Calculated properties

Mg3PtPd2 (P4/mmm) / hybrid DFT (HSE06) / ΔH$_f$ -0.91 eV per atom
Zr4SnPN2 (P-6m2) / SevenNet-0 (machine-learned potential) / ΔH$_f$ -1.29 eV per atom